Q: What does r2SCAN give for the recoil ejection of Hf from the surface of rearranged form of bare monoclinic HfO2(001), then modified (O replaced by 2 Br: 0.9 per nm²) (kick along the outward normal to the Hf atom, which has 5 Hf-O and 1 Hf-Br bonds to the surface and lies 1.92 Å below the highest atom, 1.06 nm² cell at 0 K) (remark: not checked against measurements)?
A: The frozen-geometry removal energy E_rem of neutral Hf is 23.61 eV.